Compound; System; Method; Remark; Ni-Al bond length (min) [angstrom]; Longest Ni–Al bond [angstrom]; Smallest bond length d(Ni–Ni) [angstrom]; Length of the longest nickel–nickel bond [angstrom]; Substrate–adsorbate bond distance d(Ni–Si) [angstrom]
clean (110)-oriented NiAl surface; "surface Ni atom (bonded to 6 Al and 4 Ni, and to Si of the adsorbate; 0.2 Å below the adsorbate-free surface's top heavy atom) beside intact adsorbed SiF4, coverage 1.08 per nm²"; r²SCAN+rVV10; partly dissociated, with a bond stretched by over 18%; 2.38; 2.53; 2.73; 2.92; 2.20